First-principles data

PBEsol run on amorphous SiO₂ with 4.1 OH/nm², band of the rock of CH3 bonded to N (mixed with the rock of CH3 bonded to C; the higher in wavenumber of 2 such; 2 modes per cell) at the reacting site before the step O-H* + (O)2Hf(NEtMe)2* → (O)3Hf(NEtMe)* + HNEtMe (earlier: Hf(NEtMe)4 binds at O-H and loses NEtMe as HNEtMe, then the grafted group loses NEtMe as HNEtMe to another O-H), simulation cell of 1.5 nm² (remark: not checked against measurements; one small patch, and a learned potential made the glass) finished: infrared intensity (per cell, field normal to the surface) = 41 km/mol